First-principles data

- Y<sub>3</sub>CuSiSe<sub>7</sub> in P6<sub>3</sub>, temp. 300 K: DFT (r2SCAN) lattice thermal conductivity within one 100 nm grain (a) 1.1 W/(m K), lattice thermal conductivity within one 100 nm grain (b) 1.1 W/(m K), lattice thermal conductivity within one 100 nm grain (c) 1.1 W/(m K)